Calculated properties

monoclinic K2Zn(NH2)4 (P2_1/c); r²SCAN shifted to the HSE06 gap; refractive index at long wavelengths 1.63; electronic permittivity 2.67; refractive index at 589 nm 1.66; birefringence at long wavelengths 0.032; birefringence at 589 nm 0.043; Abbe number 31
CuCr2O5 (C2/c); r²SCAN+U; magnetisation 0.44 T; spin polarisation at Fermi level 100 %
HfMnAu6 (C2/m); DFT (r2SCAN); magnetisation 0.37 T; spin polarisation at Fermi level -6 %
hexagonal Li2NiSi3 (P6_3/mmc); DFT (r2SCAN); mean interband ε2 from 800 to 2500 nm 27
monoclinic La3Pd4Ga7 (C2/m); DFT (r2SCAN); energy of formation -0.79 eV per atom
monoclinic CsZnBr3 (C2/m); r²SCAN+rVV10; nearest neighbours (Zn–Br) 2.36 Å; nearest neighbours (Cs–Br) 3.63 Å
cubic ordered Ta0.5Nb0.5Mn2 (F-43m); DFT (r2SCAN); states at Fermi level with spin-orbit coupling 0.90 per eV per atom; cohesive energy with spin-orbit coupling 4.49 eV/atom
orthorhombic Ba2BiAlS5 (Cmc2_1); r²SCAN+rVV10; mean Bader charge (Ba) 1.49 e; mean Bader charge (Bi) 1.35 e; mean Bader charge (Al) 2.31 e; mean Bader charge (S) -1.33 e